* ZnPdLuYO6 (R3, no. 146): HSE06 hybrid DFT density 7.530 g/cm³, mean distance to the nearest neighbour 2.032 Å, lattice constant a 5.529 Å, lattice constant c 13.29 Å, mean distance from Y to its 6 nearest neighbours 2.331 Å, mean distance from Lu to its 6 nearest neighbours 2.276 Å
* MgCuIn (I4mm): r2SCAN+rVV10 density of states within about 0.2 eV of the Fermi level 0.260 states/eV per atom
* Ba2CdWO6 (I4/m), at 2 GPa: HSE06 hybrid DFT lattice constant a 5.856 Å, lattice constant c 8.361 Å, density 7.723 g/cm³, mean distance to the nearest neighbour 2.119 Å, shortest distance from Cd to its first shell of neighbours 2.262 Å, longest distance from Cd to its first shell of neighbours 2.269 Å
* Mg3Sn3S5Te (P3m1, no. 156): r2SCAN+SOC volume 28.8 Å³ per atom
* delafossite CoPdO2, biaxially strained by +2.4% in the (0001) plane, cell otherwise fixed: r2SCAN+SOC density of states within about 0.2 eV of the Fermi level 0.138 states/eV per atom, energy relative to the unstrained cell 16.52 meV/atom, mean in-plane stress, positive in tension 10.20 GPa
* TlKH2I4 (I422, no. 97): HSE06 hybrid DFT volume 35.5 Å³ per atom
* ordered Sn0.25Si0.25Ge0.5 (P3m1, no. 156): DFT (PBEsol) (remark: without LO-TO splitting) top optical phonon 385 cm⁻¹
* ordered Mg0.25Cd0.75Te (P3m1, no. 156), +1% uniaxial deformation along [1-100]: r2SCAN meta-GGA lowest optical phonon at the zone centre (negative if imaginary) 24.28 cm⁻¹
* CsNa2P (R3m): MACE-MPA-0 (machine-learned potential) elastic constant C44 5.22 GPa, Poisson's ratio (Hill average) 0.239
* NiIrBa2O6 (Fm-3m, no. 225), biaxially strained by +3% in the (001) plane, cell otherwise fixed: r2SCAN+rVV10 net moment 0.50 μB per atom
* InGa4N5 (R3m): DFT (PBEsol) mean electron mass 0.11 electron masses
* AgPdAu6 (I4/mmm): SCAN (remark: doubtful) density of states within about 0.2 eV of the Fermi level 0.327 states/eV per atom
* ordered HgGeP1.5Sb0.5 (C2, no. 5): r2SCAN meta-GGA volume 24.5 Å³ per atom
* AlGeTe (R-3m, no. 166): PET-OMat-S+D3(BJ) (machine-learned potential) energy of formation -0.23 eV per atom
* ringwoodite (magnesium orthosilicate), -1.5% uniaxial deformation along [111]: PBEsol+D3(BJ) energy relative to the unstrained cell 2.124 meV/atom, uniaxial stress, positive in tension -4.821 GPa
* SrSeF6 (C2/m): SG4 mean electronic relative permittivity 2.227, long-wavelength refractive index (mean over directions) 1.492